First-principles data

| Formula | Space group | Case | Method | Calculated bandgap [eV] |
|---|---|---|---|---|
| epsilon-Au<sub>3</sub>In | - | -0.75% (001) biaxial strain | hybrid DFT (HSE06) | 0.0 |
| Sr<sub>2</sub>MgAlIn<sub>2</sub> | #8 | +0.75% axial strain in the [010] direction | PBEsol+D3(BJ) | 0.0 |